First-principles data

When Ti at the Σ3 (111)[1-10] symmetric tilt grain boundary in bcc W (1.44 solute atoms per nm²) is calculated with r2SCAN (remark: this method missed its lab check; the solute's site lies off the boundary plane), the segregation energy at the most stable site, relative to the most stable site in bulk W (negative = bound) is 0.07 eV.

When interstitial C at the coincidence interface of Si-terminated CoSi2(111) with bcc Ta(110) (one solute atom per 1.22 nm², matched at 5:8 surface cells, rotated by 24.7°, Ta strained by 0.5% and -1.5%) is calculated with RPBE (remark: not checked against measurements; an idealized interface, with no sites tried inside the Ta; it's nearly two separate defects in one place), the segregation energy from its most stable form, which pushes one Co off its site into an interstice, in bulk CoSi2 (negative if bound) (most stable site) is -2.96 eV.

When Cl on O's site in amorphous In-Ga-Zn oxide (In:Ga:Zn = 4:2:3) (at an O site originally bonded to In at 2.10 Å, In at 2.11 Å, In at 2.18 Å, Fermi level at the conduction band minimum, against ½Cl2 and ½O2) is calculated with r2SCAN (remark: a learned potential made the glass; not checked against measurements; one site in one model; may include the glass's own relaxation; in a larger cell the conduction band may take its electrons), the formation energy in charge state -1 is 2.95 eV.

We ran HSE06 on an N vacancy near the interface of Al2O3 on GaN(0001) (0.9 Å into the GaN from interface 2, the N face, (000-1), of GaN against Al2O3) (remark: one site in one model; shallow levels aren't counted; a lower state of another sort isn't counted) and found that its q(EF = E_VBM), GaN is 3 e and its thermodynamically stable charge state at EF = E_CBM in GaN is 1 e.

We ran r²SCAN on HSE06 geometries on Al_Hf–Nb_Hf in monoclinic hafnium dioxide (P2₁/c) (charge -1, spin 1/2, about C1 symmetry, nucleus: Nb with 7 O at 2.02 to 2.25 Å, part of the defect and with the most spin) (remark: transition-metal guests' couplings missed their lab check; the orbital term is left out, and may be large; in a test radical the isotropic part was over 25% off the all-electron value) and found that its dipolar ⁹³Nb hyperfine coupling T (A∥ = A_iso + 2T) is 95.4 MHz.

We ran rev-vdW-DF2 on the reaction N2H4* → NH2NH* + H* on Ir(211) precovered with 1.6 (Cp) per nm² (1.82 nm² cell) (remark: this method missed its lab check on clean surfaces' barriers; any barrier to entering the layer is left out) and found that its energy of the activated complex relative to the reactant in the gas phase is -1.05 eV.

When the reaction SiHCl₃* → SiCl₃* + H* on Si-terminated NbSi₂(10-12) precovered with 3.9 N(CH₃)₂ per nm² (1.53 nm² cell) is calculated with harmonic transition-state theory on r²SCAN+rVV10//rev-vdW-DF2 (remark: the same calculation in rev-vdW-DF2 missed its lab check on clean surfaces' barriers; the surface itself rearranges; the barrier may be too low, as DFT didn't follow the whole path; may be too fast, as any rise to the separated fragments isn't counted), the log10 of the forward rate constant in s⁻¹ at 200 °C is 2.4, the log10 of the forward rate constant in s⁻¹ at 300 °C is 4.2, the log10 of the forward rate constant in s⁻¹ at 400 °C is 5.4 and the log₁₀ of the reaction probability per gas-surface collision at 300 °C, without blocking by the layer is -8.4.

When Se on Si's site next to Te on Si's site in diamond cubic Si (Fd-3m) (net spin 0 μB at charge +2 and 1 μB at charge +1) is calculated with HISS (remark: such values missed their lab check), the Franck–Condon relaxation energy in charge state +2 after a vertical transition from charge state +1 is 0.04 eV, the electron–phonon coupling strength (Huang–Rhys factor) in charge state +2, from the geometry of charge state +1 is 1.7, the ħω_eff, charge state q = +2, along the +2/+1 configuration coordinate is 21 meV, the Franck–Condon relaxation energy in charge state +1 after a vertical transition from charge state +2 is 0.03 eV, the electron–phonon coupling strength (Huang–Rhys factor) in charge state +1, from the geometry of charge state +2 is 1.6 and the ħω_eff, charge state q = +1, along the +2/+1 configuration coordinate is 21 meV.